DFT results

cubic Y2O3, F(O)–Al(Y) pair, charge state -1, C1 symmetry by r²SCAN (remark: the structure may be metastable in r2SCAN) -> mean Al–O distance (defect Al to 3 O neighbours) 1.835 Å, mean F–Y distance (defect F to 2 Y neighbours) 2.269 Å, total magnetic moment (spin contribution) 0 Bohr magnetons
hexagonal La2O3 (P-3m1, no. 164), V(O)–Al(La) pair, charge 0, 4-fold O site, C1 site symmetry slightly distorted from Cs by r²SCAN -> mean Al–O distance (defect Al to 3 O neighbours) 1.850 Å, total magnetic moment (spin contribution) 0 Bohr magnetons
HfSiO4 (I41/amd, no. 141), Al(Si)–Al(Si) pair, charge state 0, C1 symmetry by HSE06 at r2SCAN's lattice -> mean Al–O distance (defect Al to 3 O neighbours) 1.704 Å, O–O bond length at the defect 1.451 Å